Within r2SCAN, an additional N atom in a-W<sub>2</sub>C (mean over cells, at the highest saddle of the easiest endless path) (remark: a learned potential made the glass) is found to have a distance from N to the nearest host atom of 1.92 Å and a coordination number of N of 5.3. B migration by the interstitial mechanism in VC (space group Fm-3m) (under 1 bar each of B2H6 and H2, as if the solution stayed dilute and no compound formed) was studied in PBEsol + harmonic transition-state theory on rescaled r2SCAN geometries and vibrations (remark: not checked against measurements; run without spin, though r2SCAN would give the crystal moments), where its log10 of the permeability in atoms/(m s) (100 °C) equals -26.3 and its log10 of the permeability in atoms/(m s) (400 °C) equals -2.2. Within optB88-vdW//rev-vdW-DF2, conversion of the ring species cyclo[CH(SiCl<sub>2</sub>)CHCHCHCH]* to cyclo[CH(SiCl)CHCHCHCH]* with release of Cl* onto Si/Ti-terminated Ti<sub>5</sub>Si<sub>3</sub>(0001) (remark: the same calculation in rev-vdW-DF2 missed its lab check; the program warned about an electronic state; the path may rise further; only an estimate, as no saddle converged; the top lies below the separated reactants or products) is found to have an activation barrier from the adsorbed reactant of -0.15 eV. NiSi (space group Pnma, no. 62) (MnP-type structure, axes b < a < c, in uniaxial strain normal to (010), lateral lattice held) was studied in r2SCAN (remark: past the first instability in r2SCAN), where its strain energy (at 33% tensile strain) equals 615.9 meV/atom, its strain energy (at 33.8% tensile strain) equals 636.2 meV/atom, its strain energy (at 34.5% tensile strain) equals 656.6 meV/atom, its strain energy (at 36% tensile strain) equals 697.5 meV/atom, its strain energy (at 36.8% tensile strain) equals 718.0 meV/atom and its strain energy (at 37.1% tensile strain) equals 728.0 meV/atom. Within r2SCAN on HSE06 geometries, the Mn-Zn pair (Mn<sub>Ga</sub>–Zn<sub>Ga</sub>) in GaN (charge 0, spin 3/2, about Cs symmetry, nucleus: Ga with 4 N at 1.94 to 1.95 Å, 3.22 Å from the atom with the most spin, mean of 2 alike) is found to have a quadrupole coupling eQVzz/h of ⁶⁹Ga of 4.45 MHz and a net spin on the atom (in its Voronoi cell) of 0.014 electrons. the first intermediate in the aqueous cleavage of the Ge-Ge bond of Ge(GeH3)(OH)2-GeH3 (a cluster model of germanium) by OH⁻ (2 further explicit waters, etchant at 1 mol/L, associative path; at this point: adduct) was studied in ωB97M-V/SMD//B3LYP-D4, where its Ge-Ge Wiberg bond order (bond to the leaving group) equals 0.92, its intrinsic atomic orbital charge on the central Ge equals 0.95 e and its intrinsic atomic orbital charge on the leaving Ge equals 0.22 e. Within HSE06 ΔSCF on r2SCAN geometries, an O atom (neighbours Ga at 1.81 Å (which has 4 O), In at 2.11 Å (5 O), In at 2.16 Å (6 O)) in amorphous In-Ga-Zn oxide (In:Ga:Zn = 3:2:1) (defect-free, quenched sample 3) (remark: not checked against measurements; a learned potential made the glass) is found to have a core-level O 1s binding-energy shift (relative to its element's mean in the defect-free film) of -0.08 eV. Within r2SCAN, an In atom (bonded to 5 O; 3.50 Å from the defect) at an O vacancy (charge 0; the missing O was bonded to 2 In and 1 Zn; nearest metals In at 1.2 Å, In at 2.1 Å, Zn at 2.2 Å, Zn at 3.1 Å and In at 3.4 Å) in amorphous indium-zinc oxide (5:1 In:Zn) (remark: not checked against measurements; a learned potential made the glass; with the core hole its sign may differ) is found to have an initial-state In 1s binding-energy shift (relative to its element's mean in the defect-free film) of 0.35 eV and an initial-state In 1s binding-energy shift (relative to the same atom without the defect) of 0.04 eV. Within PBEsol, S solute substituting for Ta at the edge dislocation with Burgers vector 1/2⟨111⟩ in Ta (space group Im-3m, no. 229) (Burgers vector 1/2⟨111⟩, line along ⟨112⟩, glide plane (110), one defect per 8.0 Å of line) is found to have a distance from S to its nearest atom (in the bulk) of 2.52 Å and a Löwdin charge of S (in the bulk) of -0.01 e. Within HSE06 on r2SCAN+rVV10 geometries, polar o-Hf<sub>0.5</sub>Zr<sub>0.5</sub>O<sub>2</sub> with 12.5% of the cations replaced by Gd and 3.12% of the O sites left vacant as compensation (clamped to the polar phase's (001) plane at +2% biaxial strain, in its own lowest orientation, one quasi-random Hf14Zr14Gd4O62 cell) (remark: not checked against measurements) is found to have an energy relative to the polar Pca21 film of -14.1 meV per formula unit. Within r2SCAN, a regular Si-Si bond near the SiO<sub>2</sub>/relaxed Si<sub>0.5</sub>Ge<sub>0.5</sub>(001) interface (0.7 Å into the Si0.5Ge0.5 from interface 2, total charge 0, reaction: Si-Si + H2 → Si-H + H-Si) (remark: one path at one site in one model; not checked against measurements) is found to have an energy of the initial state relative to the neutral site alone and H2 in the gas of 0.26 eV, an energy of the transition state relative to the neutral site alone and H2 in the gas of 2.25 eV and an energy of the final state relative to the neutral site alone and H2 in the gas of 1.16 eV. An ordered monolayer of the phosphonic acid C11H25O4P (R-PO(OH)2 → RPO3H* + H*, R = 11-hydroxyundecyl, H* on a surface anion) on uncovered (10-10) surface of hexagonal wurtzite-type ZnO (2.98 molecules per nm², 1 per cell) was studied in rev-vdW-DF2, where its number of gauche bonds in the tails equals 0 per cell, its mean number of bonds to the surface equals 2 per molecule and its mean bond length from the molecule's O to the surface's Zn equals 1.97 Å. Within r2SCAN+rVV10, one Sr atom on free-standing monolayer 1H-MoSe2 with a vacancy of one Mo and three of its Se neighbours (cut from the upper face) (at its deepest site) is found to have a height above the sheet's mid-plane of 1.05 Å, a Bader charge of Sr of 1.45 e, a Hirshfeld moment of Sr of 0.00 μB, a net spin moment of 0.0 μB, a shortest Sr-Se distance of 3.13 Å and a shortest Sr-Mo distance of 3.55 Å. (Ba, Zr) co-substituted perovskite CaTiO<sub>3</sub> (1 Ba on Ca sites and 1 Zr on Ti sites per 8 formula units) (one quasi-random cell, stress-free, space group P1, pseudocubic axes a ≤ b ≤ c) was studied in PBEsol on r2SCAN+rVV10 geometries (remark: not checked against measurements), where its mean Born effective charge of Ca along a equals 2.52 e, its mean Born effective charge of Ca along b equals 2.53 e, its mean Born effective charge of Ca along c equals 2.53 e, its mean Born effective charge of Ba along a equals 2.64 e, its mean Born effective charge of Ba along b equals 2.85 e and its mean Born effective charge of Ba along c equals 2.67 e. Within DLPNO-CCSD(T)/CBS//B3LYP-D4 plus ωB97M-V/SMD solvation, the aq. reaction producing P(O)(OH)<sub>2</sub>(OHfF<sub>3</sub>) + Hf(OH)<sub>4</sub> from H<sub>3</sub>PO<sub>4</sub> + Hf(OH)<sub>3</sub>(OHfF<sub>3</sub>) (undissociated molecules at 1 mol/L in pure water, no explicit solvent) (remark: checked against only a few measurements) is found to have a Gibbs energy of reaction at 25 °C of 4.7 kJ/mol. acid-promoted hydrolysis of the Ta–N linkage in TaO(OH)<sub>2</sub>-NHTaO(OH)<sub>2</sub>, a molecular model of surface-oxidised tantalum nitride, by H<sub>3</sub>O⁺ in the aqueous phase (3 further explicit waters, etchant at 1 mol/L, hydrolysis) was studied in ωB97M-V/C-PCM//B3LYP-D4 (remark: this method missed its lab check; includes the metal's uptake of water; the metal may hold too few waters; forms with a further bridge, which can be much lower, were left out), where its Gibbs energy of the reactant complex relative to the separated reactants (25 °C) equals -175.7 kJ/mol, its Gibbs energy of the transition state relative to the separated reactants (Ta-N breaks, 25 °C) equals -111.1 kJ/mol and its Gibbs energy of the product complex relative to the separated reactants (25 °C) equals -209.9 kJ/mol.